DFT results

At the non-spin-polarized r2SCAN+rVV10//rev-vdW-DF2 in VASP level, the reaction SiHCl* → SiH* + Cl* on MnP-type RhSi(011) (remark: the same calculation in rev-vdW-DF2 missed its lab check; these minima needn't be the lowest) shows a forward reaction barrier relative to the local minimum directly before the TS of 0.346 eV and a reverse E_a from the product-side minimum next to the TS of 0.483 eV.
According to non-spin-polarized r2SCAN+rVV10//rev-vdW-DF2, (CH3)2NNH2* → N(CH3)2* + NH2* on Rh(111) (remark: the same calculation in rev-vdW-DF2 missed its lab check; these minima needn't be the lowest) has a forward reaction barrier relative to the local minimum directly before the TS of 0.485 eV and a reverse E_a from the product-side minimum next to the TS of 1.601 eV.
At the non-spin-polarized r2SCAN+rVV10//rev-vdW-DF2 in VASP level, the reaction cyclo[CH2CHCHCHCHCH]* → C6H6* + H* on tetragonal WSi2(112) (remark: the same calculation in rev-vdW-DF2 missed its lab check; these minima needn't be the lowest) shows a forward reaction barrier relative to the local minimum directly before the TS of 0.283 eV and a reverse E_a from the product-side minimum next to the TS of 0.616 eV.
According to non-spin-polarized r2SCAN+rVV10//rev-vdW-DF2 in VASP, the reaction MoOCl4* → MoOCl3* + Cl* on β-Mo2N(001) (remark: the same calculation in rev-vdW-DF2 missed its lab check; these minima needn't be the lowest) has a forward reaction barrier relative to the local minimum directly before the TS of 0.129 eV and a reverse E_a from the product-side minimum next to the TS of 0.222 eV.
At the non-spin-polarized r2SCAN+rVV10//rev-vdW-DF2 in VASP level, the reaction CH2NC* → CHNC* + H* on δ-Ni2Si(100) (remark: the same calculation in rev-vdW-DF2 missed its lab check; these minima needn't be the lowest) shows a forward reaction barrier relative to the local minimum directly before the TS of 0.441 eV and a reverse E_a from the product-side minimum next to the TS of 0.266 eV.
According to non-spin-polarized r2SCAN+rVV10//rev-vdW-DF2, the reaction OH* → H* + O* on ε-TaN(10-11) (remark: the same calculation in rev-vdW-DF2 missed its lab check; these minima needn't be the lowest) has a forward reaction barrier relative to the local minimum directly before the TS of 0.747 eV and a reverse E_a from the product-side minimum next to the TS of 0.836 eV.
According to non-spin-polarized r2SCAN+rVV10//rev-vdW-DF2 in VASP, the reaction CHCH2CH2C* → CCH2CH2C* + H* on Ir(111) (remark: the same calculation in rev-vdW-DF2 missed its lab check; these minima needn't be the lowest) has a forward reaction barrier relative to the local minimum directly before the TS of -0.039 eV and a reverse E_a from the product-side minimum next to the TS of 0.644 eV.
According to non-spin-polarized r2SCAN+rVV10//rev-vdW-DF2 in VASP, Ti(CH2)(CH3)* → Ti(CH3)* + CH2* on Al3Ti(110) (remark: the same calculation in rev-vdW-DF2 missed its lab check; these minima needn't be the lowest) has a forward reaction barrier relative to the local minimum directly before the TS of 0.546 eV and a reverse E_a from the product-side minimum next to the TS of 0.004 eV.
According to non-spin-polarized r2SCAN+rVV10//rev-vdW-DF2, the reaction Mo(CO)2* → Mo(CO)* + CO* on tetragonal MoSi2(112) (remark: the same calculation in rev-vdW-DF2 missed its lab check; these minima needn't be the lowest) has a forward reaction barrier relative to the local minimum directly before the TS of 1.602 eV and a reverse E_a from the product-side minimum next to the TS of 0.229 eV.
At the non-spin-polarized r2SCAN+rVV10//rev-vdW-DF2 level, the reaction CCCHCCF* → CCCHCC* + F* on θ-CuAl2(001) (remark: the same calculation in rev-vdW-DF2 missed its lab check; these minima needn't be the lowest) shows a forward reaction barrier relative to the local minimum directly before the TS of 0.298 eV and a reverse E_a from the product-side minimum next to the TS of 1.932 eV.
At the non-spin-polarized r2SCAN+rVV10//rev-vdW-DF2 level, the surface reaction CH3CH2CH3_ads → CH3CH2CH2_ads + H_ads on single-crystal Mo(111) (remark: the same calculation in rev-vdW-DF2 missed its lab check; these minima needn't be the lowest) shows a forward reaction barrier relative to the local minimum directly before the TS of 0.562 eV and a reverse E_a from the product-side minimum next to the TS of 0.468 eV.
According to non-spin-polarized r2SCAN+rVV10//rev-vdW-DF2 in VASP, the surface reaction CH2C(O)CHC(O)O_ads → CH2C(O)CHCO_ads + O_ads on single-crystal Cu(111) (remark: the same calculation in rev-vdW-DF2 missed its lab check; these minima needn't be the lowest) has a forward reaction barrier relative to the local minimum directly before the TS of 1.308 eV and a reverse E_a from the product-side minimum next to the TS of 0.204 eV.